{"formula": "GaAl4As3P2", "sg": "R3m, no. 160", "xc": "r2SCAN", "lowest optical phonon at the zone centre (negative if imaginary) [cm⁻¹]": 57.30, "mean lattice thermal conductivity at 300 K [W/(m K)]": 45.20, "lattice thermal conductivity across the c axis at 300 K [W/(m K)]": 51.77, "mean lattice thermal conductivity at 300 K with a single isotope of each element [W/(m K)]": 45.67}
{"formula": "Cs2LiAgThO4", "sg": "Cm, no. 8", "case": "on the lattice of Rb2LiAgThO4", "xc": "r2SCAN", "lowest optical phonon at the zone centre (negative if imaginary) [cm⁻¹]": 56.67}
{"formula": "TaSe2H", "sg": "R3m, no. 160", "xc": "rev-vdW-DF2", "lowest optical phonon at the zone centre (negative if imaginary) [cm⁻¹]": 152.7}
{"formula": "CsH2N", "sg": "Cm, no. 8", "xc": "HSE06", "lowest optical phonon at the zone centre (negative if imaginary) [cm⁻¹]": 51.92}
{"formula": "Ru2Al3", "sg": "P-3m1, no. 164", "xc": "PET-OMat-S (machine-learned potential)", "lowest optical phonon at the zone centre (negative if imaginary) [cm⁻¹]": 150.2}
{"formula": "Pb3HgS4", "sg": "P4/mmm", "xc": "PET-OMat-S (machine-learned potential)", "lowest optical phonon at the zone centre (negative if imaginary) [cm⁻¹]": -46.03}
{"formula": "Ti3Pt", "sg": "Pm-3n, no. 223", "case": "+3% shear strain between [001] and [110]", "xc": "r2SCAN", "lowest optical phonon at the zone centre (negative if imaginary) [cm⁻¹]": 114.0}
{"formula": "Zr2CoAs4", "sg": "P-4m2", "xc": "HSE06", "lowest optical phonon at the zone centre (negative if imaginary) [cm⁻¹]": 94.18}
{"formula": "CsK3AuCl3", "sg": "Pm-3m", "case": "+3% biaxial strain in the (111) plane", "xc": "r2SCAN", "lowest optical phonon at the zone centre (negative if imaginary) [cm⁻¹]": 18.69, "mean electronic relative permittivity": 2.553, "long-wavelength refractive index (mean over directions)": 1.598, "birefringence (extraordinary less ordinary index)": -0.005}
{"formula": "Rh2AgIn3", "sg": "P4/mmm, no. 123", "xc": "HSE06", "lowest optical phonon at the zone centre (negative if imaginary) [cm⁻¹]": 54.46}
{"formula": "Hf4ZrS9Te", "sg": "P3m1", "xc": "r2SCAN+D3(BJ)", "lowest optical phonon at the zone centre (negative if imaginary) [cm⁻¹]": 12.63}
{"formula": "NaBrF2", "sg": "P63/mmc, no. 194", "case": "-0.5% uniaxial strain along [0001]", "xc": "PBEsol", "lowest optical phonon at the zone centre (negative if imaginary) [cm⁻¹]": -33.84, "mean electronic relative permittivity": 2.440, "long-wavelength refractive index (mean over directions)": 1.562}
{"formula": "CaNi4O8", "sg": "R-3m, no. 166", "case": "+1.5% biaxial strain in the (0001) plane, other dimensions held", "xc": "SevenNet-l3i5 (machine-learned potential)", "lowest optical phonon at the zone centre (negative if imaginary) [cm⁻¹]": 117.4}
{"formula": "Cu2TiSe3", "sg": "C2/m, no. 12", "xc": "PET-OMat-S (machine-learned potential)", "lowest optical phonon at the zone centre (negative if imaginary) [cm⁻¹]": 44.56, "mean lattice thermal conductivity at 300 K [W/(m K)]": 1.622, "mean lattice thermal conductivity at 300 K with a single isotope of each element [W/(m K)]": 1.628}
{"formula": "Cd3HgS4", "sg": "Cmmm, no. 65", "case": "on the lattice of Mg3HgS4", "xc": "PBEsol", "lowest optical phonon at the zone centre (negative if imaginary) [cm⁻¹]": -70.78}
{"formula": "Cl", "sg": "I4/m, no. 87", "xc": "LDA", "lowest optical phonon at the zone centre (negative if imaginary) [cm⁻¹]": -28.35}
{"formula": "LaScGa2", "sg": "P4/mmm", "xc": "PET-MAD-S 1.6 (machine-learned potential)", "lowest optical phonon at the zone centre (negative if imaginary) [cm⁻¹]": 74.05}
{"formula": "Mg3Pt2CuGa3", "sg": "P-62m, no. 189", "xc": "PBEsol", "lowest optical phonon at the zone centre (negative if imaginary) [cm⁻¹]": 79.82}
{"formula": "BaMgS2O8", "sg": "R-3, no. 148", "xc": "PET-MAD-S 1.6+D3(BJ) (machine-learned potential)", "lowest optical phonon at the zone centre (negative if imaginary) [cm⁻¹]": 102.2, "mean lattice thermal conductivity at 300 K [W/(m K)]": 2.842, "lattice thermal conductivity across the c axis at 300 K [W/(m K)]": 3.295, "lattice thermal conductivity along the c axis at 300 K [W/(m K)]": 1.937, "mean lattice thermal conductivity at 300 K with a single isotope of each element [W/(m K)]": 2.856}
{"formula": "Mg3Nd", "sg": "Fm-3m, no. 225", "xc": "LDA+U", "lowest optical phonon at the zone centre (negative if imaginary) [cm⁻¹]": 157.3}
{"formula": "Hf3Ir2Cu", "sg": "P4/mmm, no. 123", "xc": "SevenNet-l3i5 (machine-learned potential)", "remark": "doubtful: it relaxed to a cell whose proportions differ from the given one's by over 8%", "lowest optical phonon at the zone centre (negative if imaginary) [cm⁻¹]": 46.67}
{"formula": "Rb4Pt2S2TeSe", "sg": "Cm, no. 8", "xc": "PET-OMAD-S (machine-learned potential)", "lowest optical phonon at the zone centre (negative if imaginary) [cm⁻¹]": 45.97}
{"formula": "SrVF6", "sg": "R-3m, no. 166", "case": "+2% biaxial strain in the (11-20) plane", "xc": "r2SCAN", "lowest optical phonon at the zone centre (negative if imaginary) [cm⁻¹]": -32.40}
{"formula": "beta-MoGe2", "case": "+1.6% uniaxial strain along [001]", "xc": "SevenNet-0 (machine-learned potential)", "lowest optical phonon at the zone centre (negative if imaginary) [cm⁻¹]": 39.33}
{"formula": "CdHgZn2Se4", "sg": "P3m1, no. 156", "xc": "r2SCAN", "lowest optical phonon at the zone centre (negative if imaginary) [cm⁻¹]": 20.42}
{"formula": "Cs2Mn4Se3S", "sg": "Amm2, no. 38", "xc": "SevenNet-l3i5 (machine-learned potential)", "remark": "not the ground state; doubtful: it relaxed to a cell whose proportions differ from the given one's by over 8%", "lowest optical phonon at the zone centre (negative if imaginary) [cm⁻¹]": 25.96}
{"formula": "Hf3NbCN3", "sg": "Immm, no. 71", "xc": "PBEsol", "lowest optical phonon at the zone centre (negative if imaginary) [cm⁻¹]": 116.3, "electron-phonon coupling constant λ": 0.706, "electrons' mean free path at 300 K [nm]": 5.146}
{"formula": "C5N4", "sg": "R3c, no. 161", "case": "at 1 GPa", "xc": "MACE-MPA-0+D3(BJ) (machine-learned potential)", "lowest optical phonon at the zone centre (negative if imaginary) [cm⁻¹]": 19.91}
{"formula": "LiScTe2", "sg": "P-3m1, no. 164", "xc": "PBEsol", "lowest optical phonon at the zone centre (negative if imaginary) [cm⁻¹]": 96.82}
{"formula": "LuH2I", "sg": "R-3m", "xc": "MACE-MPA-0+D3(BJ) (machine-learned potential)", "lowest optical phonon at the zone centre (negative if imaginary) [cm⁻¹]": 39.40}
{"formula": "TaCoGe", "sg": "P4/nmm, no. 129", "case": "+0.75% uniaxial strain along [001]", "xc": "PBEsol", "lowest optical phonon at the zone centre (negative if imaginary) [cm⁻¹]": 93.02}
{"formula": "BaPt2BAs", "sg": "I4mm, no. 107", "xc": "HSE06", "lowest optical phonon at the zone centre (negative if imaginary) [cm⁻¹]": 25.63}